Calculations on an O-on-N substitution complexed with a B-on-Al substitution in AlN (charge -1) with r2SCAN yield a mean Bader charge per atom for 2 N atoms lying 2.0 Å from the defect center of -2.33 e, a Bader charge on a single N atom at 2.1 Å from the defect centre of -2.33 e, a mean Bader charge per atom for 3 Al atoms lying 2.6 Å from the defect center of 2.42 e, a mean Bader charge per atom for 4 Al atoms lying 3.5 Å from the defect center of 2.39 e, a mean Bader charge per atom for 2 N atoms lying 3.9 Å from the defect center of -2.40 e and a mean Bader charge per atom for 2 N atoms lying 4.2 Å from the defect center of -2.40 e.
With r2SCAN+rVV10, we obtain for a 4-atom Ir cluster on bare α-MoO3(010) (remark: this method missed its lab check; reactions weren't searched for, so a lower one may exist) an energy of the surface-bond-breaking configuration relative to the lowest-energy intact configuration of -0.50 eV.
With HSE06 on r2SCAN geometries, we obtain for an O atom (bonded to 3 In and 1 Zn at 1.94 to 2.44 Å) in low-density amorphous InGaZnO$_4$ (5.24 g/cm³) (defect-free, quenched sample 4) (remark: such values missed their lab check; a learned potential made the glass; the sign means little, as η is near 1) an oxygen-17 quadrupolar coupling C_Q of -2.38 MHz.
Calculations on the acid dissociation [MoO$_2$(C$_2$H$_4$NO$_2$)(OH)(H$_2$O)] ⇌ [MoO$_3$(C$_2$H$_4$NO$_2$)(H$_2$O)]⁻ + H⁺ in water (ligand, in any protonation state: glycinate) with PBE0-D3(BJ)/SMD//B3LYP-D4 with no outer waters and a literature proton hydration energy (remark: the same calculation in ωB97M-V/SMD missed its lab check; the method's mean absolute error on like measurements is 4.1 log units) yield a dissociation constant (pKa, 25 °C) of 4.6.
Calculations on the removal of one surface atom as H2O(g) on HCl-exposed hydroxylated m-HfO$_2$(001) (starting surface 7.6 bridging OH/nm², HCl uptake 5.7 per nm²) (1.05 nm² cell) with r2SCAN+rVV10 (remark: not checked against measurements; a rebuilt layer, which a real surface needn't reach; an upper bound) yield a lowest-energy removal cost among the sites examined, any ligands taken off the surface of 1.17 eV.
With optB88-vdW//rev-vdW-DF2, we obtain for the SiH$_3$OH adsorbate on Mo(111) (remark: the same calculation in rev-vdW-DF2 missed its lab check on binding energies) a harmonic-oscillator adsorption free energy at 10 Pa, 200 °C of -0.57 eV, a harmonic-oscillator adsorption free energy at 10 Pa, 300 °C of -0.31 eV and a harmonic-oscillator adsorption free energy at 10 Pa, 400 °C of -0.06 eV.
With r2SCAN+rVV10, we obtain for HfCl4 adsorbed on a full inhibitor layer of aniline (bound by aniline + OH* → C6H6N* + H2O; 2.3 per nm²), less one molecule per cell, on hydroxylated monoclinic ZrO2(-111), with 4.5 bridging OH per nm² (1.33 nm² cell) a d(Cl_ads–Zr_surf), shortest of 2.72 Å, a d(Hf_ads–O_surf), shortest of 2.09 Å, a height of the precursor's Hf relative to the undisturbed layer's topmost non-H atom of -1.5 Å and a sum of the Bader net atomic charges over the adsorbed molecule of -0.17 e.
Calculations on the conversion of Zn(OH)(OSn(OH)$_3$)(H$_2$O)$_2$ into SnCl(OH)$_3$ and Zn(OH)$_2$(H$_2$O)$_2$ by reaction with HCl in water (undissociated molecules at 1 mol/L in pure water, no explicit solvent) with LC-ωPBE-D3(BJ)/SMD//B3LYP-D4 (remark: checked against only a few measurements) yield a reaction free energy at 25 °C of -53.5 kJ mol⁻¹.
Calculations on the etch reaction LaF3(s) + pyridine(g) → LaF3(py)(g) (py = pyridine) of bulk crystalline LaF$_3$ (P-3c1) with HSE06-D3(BJ)//r2SCAN+rVV10 (remark: only r2SCAN+rVV10 has a lab check's verdict) yield an overall energy of reaction per atom etched of 3.31 eV.
With r2SCAN+rVV10, we obtain for the reaction In(CH3)3(g) → In(CH3)2* + CH3* (dissociative adsorption; In(CH3)2 goes to the N atom and CH3 to the In atom) at two bonded surface atoms (bare In and bare N) on clean (10-10) surface of InN (1.61 nm² cell) (remark: this method missed its lab check on barriers; no saddle was found; the barrier from the intact adsorbed state is unknown) a barrier height with respect to the start of the path of 0.00 eV.
Calculations on an isolated system of one neutral boron atom and one neutral iridium atom (lowest electronic state found, spin-unrestricted) with scalar-relativistic r2SCAN yield a 2M_S at R = 0.2 Å of 0.00, a 2M_S at R = 0.25 Å of 0.00, a 2M_S at R = 0.3 Å of 0.00, a 2M_S at R = 0.35 Å of 0.00, a 2M_S at R = 0.4 Å of 0.00 and a 2M_S at R = 0.45 Å of 0.00.
Calculations on the aqueous cleavage of the B-O bond of B(OH)F-OSi(OH)3 (a cluster model of borosilicate glass) by OH⁻ (3 further explicit waters, etchant at 1 mol/L, an alternative to the lowest path found, associative path) with DLPNO-CCSD(T)/CBS//B3LYP-D4 plus ωB97M-V/SMD solvation (remark: this method missed its lab check) yield a Gibbs free energy barrier at 25 °C (largest rise from the reactants or any preceding minimum) of 76.8 kJ mol⁻¹.
Calculations on SnO$_2$:Ge (P42/mnm, 2.08% of Sn sites, [Ge] = 5.7×10²⁰ cm⁻³) (periodic array of neutral dopants, at the undoped r2SCAN lattice, no spin-orbit coupling) with LAK on r2SCAN geometries (remark: the same calculation in HSE06 missed its lab check) yield a calculated Δ(E$_C$ − E$_V$) on doping for the host-like band edges of -0.074 eV.
With LAK on r2SCAN geometries, we obtain for an O atom (bonded to 4 In at 2.09 to 2.36 Å) in amorphous In-Ga-Zn-O (In:Ga:Zn = 3:1:1) (defect-free, quenched sample 4) (remark: such values missed their lab check; a learned potential made the glass) an oxygen-17 quadrupolar coupling C_Q of 2.62 MHz.
With r2SCAN, we obtain for a Cu interstitial defect in ZnO (charge +1) a Cu–Zn distance to the 2nd nearest Zn atom of 2.40 Å and a radial Cu–Zn force constant k$_r$ (2nd closest neighbouring Zn atom) of 4.3 eV/Å².
With HSE06 on r2SCAN geometries, we obtain for a Zn atom (neighbours O at 1.97, 2.03 and 2.11 Å; H at 1.64 Å; nearest metal Zn at 2.77 Å; 1.64 Å from the defect) at interstitial H (charge -1; as H on metal; nearest metals Zn at 1.6 Å, Zn at 1.9 Å, Zn at 2.6 Å, Ga at 2.8 Å and Zn at 3.2 Å) in amorphous In-Ga-Zn oxide (In:Ga:Zn = 1:1:2) (remark: such values missed their lab check; a learned potential made the glass; usually not the lowest form at this charge) a ⁶⁷Zn quadrupolar coupling constant C_Q of 44.4 MHz and a quadrupolar asymmetry parameter η$_Q$ of 0.30.